DFT results

* F-43m TbNiSb(100) on Pm-3m BaSnO3(100): r²SCAN+rVV10 with HSE06 band edges (remark: 4f levels left out) valence band offset of the film with respect to the substrate 3.39 eV, conduction band offset of the film with respect to the substrate 1.25 eV
* C2/m PaOBr3(10-1) on Pnma Nd2S3(100): r²SCAN+rVV10 with HSE06 band edges (remark: 4f levels left out) valence band offset of the film with respect to the substrate -1.02 eV, conduction band offset of the film with respect to the substrate 0.353 eV